Simulation summary

We ran HSE06 ΔSCF on r²SCAN+rVV10 geometries on a surface O atom (bonded to 2 Zr, and to Al of the adsorbate; 0.2 Å below the adsorbate-free surface's top heavy atom) beside the adsorbed product of the step O-H* + AlMe2Cl → O-AlMeCl* + CH4 on hydroxylated (001) surface of monoclinic ZrO2 with 7.5 bridging OH groups per nm² (0.93 nm⁻² coverage) (remark: its lab check passed, but had no case like this; the product may have lower forms) and found that its EB(O 1s) (adsorbate-free surface E_vac = 0, calibrated to one experimental line) is 535.49 eV and its O 1s CLS relative to the substrate component is 0.44 eV.

We ran r²SCAN ΔSCF on r²SCAN+rVV10 geometries on a surface O atom (bonded to H and 2 Ti; level with the adsorbate-free surface's top heavy atom) beside reacted acetic acid (split into C2H3O2 (on Ti) and H (on O)) on bare rutile TiO2(110) (coverage 0.87 per nm²) (remark: other products may be lower) and found that its EB(O 1s) (adsorbate-free surface E_vac = 0, calibrated to one experimental line) is 537.33 eV, its O 1s CLS relative to the substrate component is 1.27 eV, its O 1s CLS in the initial-state approximation, relative to the substrate peak is 0.00 eV and its O 1s core-level shift from the substrate line (final-state part only) is 1.27 eV.

We ran PBEsol ΔSCF on r²SCAN+rVV10 geometries on a surface O atom (bonded to O and 3 La; 2.6 Å below the adsorbate-free surface's top heavy atom) beside reacted Cl2 (split into 2 × Cl (on La)) on hydroxylated h-La2O3(0001) with 10.0 OH nm⁻² (0.83 nm⁻² coverage) (remark: its lab check passed, but had no case like this; one of several forms of this termination; the surface is metastable, as it has a lower form; other products may be lower; a little less sure, as it converged slowly) and found that its EB(O 1s) (adsorbate-free surface E_vac = 0, calibrated to one experimental line) is 535.05 eV.

We ran RPBE ΔSCF on r²SCAN+rVV10 geometries on an O atom (in ClMoO2; bonded to Mo, and to 2 Co of the surface) of the adsorbed product of the step MoO2Cl2 → MoO2Cl* + Cl* on adsorbate-free Co (0001) facet (1.19 nm⁻² coverage) (remark: its lab check passed, but had no case like this; the product may have lower forms) and found that its binding energy of the O 1s photoemission line (zero at the Fermi level, calibrated using one measured line) is 530.44 eV.

When a surface O atom (bonded to 2 Al; accepting an H bond from N; 2.3 Å below the adsorbate-free surface's top heavy atom) beside reacted Zr(NEtMe)4 (turned into C12H33N4Zr (with H from the slab, on O)) on a-Al2O3 functionalized with OH at 7.2 groups/nm² (0.45 nm⁻² coverage) is calculated with HSE06 ΔSCF on r²SCAN+rVV10 geometries (remark: its lab check passed, but had no case like this; one small patch, and a learned potential made the glass; the surface is metastable, as it has a lower form; other products may be lower), the EB(O 1s) (adsorbate-free surface E_vac = 0, calibrated to one experimental line) is 535.23 eV and the O 1s CLS relative to the substrate component is -0.76 eV.

We ran r²SCAN ΔSCF on r²SCAN+rVV10 geometries on a surface O atom (bonded to 4 Hf; 2.8 Å below the adsorbate-free surface's top heavy atom) beside reacted SiH(NMe2)3 (split into C4H13N2Si (on Hf and O) and C2H6N (on Hf)) on clean m-HfO2(001) (0.95 nm⁻² coverage) (remark: its lab check passed, but had no case like this; the surface is metastable, as it has a lower form; other products may be lower) and found that its EB(O 1s) (adsorbate-free surface E_vac = 0, calibrated to one experimental line) is 536.10 eV, its O 1s CLS relative to the substrate component is 0.05 eV, its O 1s CLS in the initial-state approximation, relative to the substrate peak is 0.06 eV and its O 1s core-level shift from the substrate line (final-state part only) is -0.01 eV.

We ran PBEsol ΔSCF on r²SCAN+rVV10 geometries on an O atom (in C5H2F6O2; bonded to H and C; donating an H bond to O) of reacted hexafluoroacetylacetone (enol) (inserted into a surface Ge-Si bond) on Si0.5Ge0.5(100) slab with one Si-bound OH and one Ge-bound H per dimer, alternating between the two sides of the row (0.82 nm⁻² coverage) (remark: its lab check passed, but had no case like this; one random arrangement of the alloy; other products may be lower) and found that its EB(O 1s) (adsorbate-free surface E_vac = 0, calibrated to one experimental line) is 537.77 eV.

We ran HSE06 ΔSCF on r²SCAN+rVV10 geometries on an O atom (in C5H10O2; bonded to C, and to Si of the surface) of reacted tBuCOOH (turned into C6H13O2 (with CH3 from the slab, on Si)) on amorphous SiO2 terminated with 2.1 OSiMe3 and 2.1 OH per nm² (0.69 nm⁻² coverage) (remark: its lab check passed, but had no case like this; one small patch, and a learned potential made the glass; the surface is metastable, as it has a lower form; other products may be lower) and found that its EB(O 1s) (adsorbate-free surface E_vac = 0, calibrated to one experimental line) is 536.32 eV and its O 1s CLS relative to the substrate component is -1.22 eV.

When a surface O atom (bonded to H and Ga, and to Hf of the adsorbate; donating an H bond to O; 1.4 Å below the adsorbate-free surface's top heavy atom) beside the adsorbed product of the step O-Hf(NMe2)3* + H2O → O-Hf(NMe2)2(OH)* + HNMe2 (earlier: Hf(NMe2)4 binds at O-H and loses NMe2 as HNMe2) on a-InGaZnO4 functionalized with OH at 6.9 groups/nm² (0.86 nm⁻² coverage) is calculated with r²SCAN ΔSCF on r²SCAN+rVV10 geometries (remark: its lab check passed, but had no case like this; one small patch, and a learned potential made the glass; the surface is metastable, as it has a lower form; the product may have lower forms), the EB(O 1s) (adsorbate-free surface E_vac = 0, calibrated to one experimental line) is 536.05 eV, the O 1s CLS relative to the substrate component is 1.50 eV, the O 1s CLS in the initial-state approximation, relative to the substrate peak is 0.42 eV and the O 1s core-level shift from the substrate line (final-state part only) is 1.08 eV.

We ran PBEsol ΔSCF on r²SCAN+rVV10 geometries on an O atom (bonded to H and C, and to Si of the surface; donating an H bond to N) of intact adsorbed EtOH on amorphous Si3N4 (F: 4.3 nm⁻², NH: 4.3 nm⁻²) (0.86 nm⁻² coverage) (remark: its lab check passed, but had no case like this; one small patch, and a learned potential made the glass; the surface is metastable, as it has a lower form) and found that its EB(O 1s) (adsorbate-free surface E_vac = 0, calibrated to one experimental line) is 538.71 eV.

We ran r²SCAN ΔSCF on r²SCAN+rVV10 geometries on a surface O atom (bonded to Al, and to Al of the adsorbate; 0.1 Å below the adsorbate-free surface's top heavy atom) beside intact adsorbed AlCl3 on OH/H-terminated AlN(10-10) (one OH on each top-layer Al, one H on each top-layer N) (1.08 nm⁻² coverage) (remark: its lab check passed, but had no case like this; the surface is metastable, as it has a lower form; a bond of the surface opens) and found that its EB(O 1s) (adsorbate-free surface E_vac = 0, calibrated to one experimental line) is 534.70 eV.

When an O atom (bonded to C; one of 2 alike) of intact adsorbed dicobalt hexacarbonyl tert-butylacetylene on TaN(100) (cubic, clean, distorted) (0.65 nm⁻² coverage) is calculated with RPBE ΔSCF on r²SCAN+rVV10 geometries (remark: its lab check passed, but had no case like this; the thin slab distorts; the surface is metastable, as it has a lower form; a lower magnetic state wasn't used; partly dissociated, with a bond stretched by over 18%; the slab is probably too thin, so it may be 0.4 eV off; a charge-transfer final state, so the main line may lie higher), the binding energy of the O 1s photoemission line (zero at the Fermi level, calibrated using one measured line) is 532.61 eV.

We ran r²SCAN ΔSCF on r²SCAN+rVV10 geometries on an O atom (in H2O; bonded to 2 H, and to Ga of the surface; donating an H bond to O) of reacted H2O2 (split into H2O (on Ga) and O (on As and Ga)) on bare GaAs(110) (coverage 0.74 per nm²) (remark: its lab check passed, but had no case like this; other products may be lower) and found that its EB(O 1s) (adsorbate-free surface E_vac = 0, calibrated to one experimental line) is 538.51 eV.

We ran r²SCAN ΔSCF on r²SCAN+rVV10 geometries on a surface O atom (bonded to 3 Cu, and to Al of the adsorbate; 0.4 Å below the adsorbate-free surface's top heavy atom) beside reacted AlMe2(OiPr) (split into C4H10AlO (on Cu and O) and CH3 (on O)) on bare Cu2O(111) surface (0.81 nm⁻² coverage) (remark: its lab check passed, but had no case like this; another termination may be more stable; the surface is metastable, as it has a lower form; includes a rearrangement of the slab; other products may be lower) and found that its EB(O 1s) (adsorbate-free surface E_vac = 0, calibrated to one experimental line) is 535.85 eV, its O 1s CLS relative to the substrate component is 0.12 eV, its O 1s CLS in the initial-state approximation, relative to the substrate peak is -0.32 eV and its O 1s core-level shift from the substrate line (final-state part only) is 0.44 eV.

We ran r²SCAN ΔSCF on r²SCAN+rVV10 geometries on a surface O atom (bonded to H and 2 Sn; level with the adsorbate-free surface's top heavy atom) beside reacted acetic acid (split into C2H3O2 (on Sn) and H (on O)) on clean (110) face of SnO2 in the rutile structure (0.78 nm⁻² coverage) (remark: its lab check passed, but had no case like this; other products may be lower) and found that its EB(O 1s) (adsorbate-free surface E_vac = 0, calibrated to one experimental line) is 538.72 eV, its O 1s CLS relative to the substrate component is 1.78 eV, its O 1s CLS in the initial-state approximation, relative to the substrate peak is 0.73 eV and its O 1s core-level shift from the substrate line (final-state part only) is 1.05 eV.

When an O atom (bonded to C and Al, and to W of the surface) of intact adsorbed AlMe2(OiPr) on adsorbate-free W (110) facet (0.88 nm⁻² coverage) is calculated with r²SCAN ΔSCF on r²SCAN+rVV10 geometries (remark: its lab check passed, but had no case like this; at best metastable, as a reacted form is lower), the binding energy of the O 1s photoemission line (zero at the Fermi level, calibrated using one measured line) is 531.66 eV.